With CHGNet 0.3.0 (machine-learned potential), we obtain for orthorhombic NbVO4 (Cmmm) (+2% biaxial strain in the (010) plane) an energy relative to the unstrained cell of 10.46 meV/atom and a mean in-plane stress, positive in tension of 7.147 GPa.

Calculations on monoclinic Ge3N2P2 (Pm) (+2% biaxial strain in the (001) plane) with SevenNet-0 (machine-learned potential) yield an energy relative to the unstrained cell of 3.313 meV/atom and a mean in-plane stress, positive in tension of 1.537 GPa.

Calculations on trigonal Al2AsSb (P3m1) (-2% biaxial strain in the (0001) plane) with GGA-PBEsol yield an energy relative to the unstrained cell of 8.960 meV/atom and a mean in-plane stress, positive in tension of -2.847 GPa.

With GGA-PBE, we obtain for tetragonal Ti2LaKO6 (P4/mmm) (-1.6% biaxial strain in the (001) plane) an energy relative to the unstrained cell of 6.521 meV/atom and a mean in-plane stress, positive in tension of -5.217 GPa.

With EAM (force field), we obtain for trigonal Cu5Ag2Co (P3m1) (-1.5% uniaxial strain along [1-100]) an energy relative to the unstrained cell of 0.615 meV/atom and a uniaxial stress, positive in tension of -0.933 GPa.

With MACE-MPA-0+D3(BJ) (machine-learned potential), we obtain for InGa5P3As3 (Pm) (+1% uniaxial strain along [001]) an energy relative to the unstrained cell of 0.697 meV/atom and a uniaxial stress, positive in tension of 0.990 GPa.

Calculations on zinc-blende GaSb (F-43m) (+3% uniaxial strain along [001], other dimensions held) with MACE-MPA-0 (machine-learned potential) yield an energy relative to the unstrained cell of 5.718 meV/atom and a uniaxial stress, positive in tension of 2.036 GPa.

Calculations on Ti3Cr2N5 (C2/m) (+0.8% biaxial strain in the (010) plane) with MACE-MPA-0 (machine-learned potential) yield an energy relative to the unstrained cell of 1.744 meV/atom and a mean in-plane stress, positive in tension of 3.749 GPa.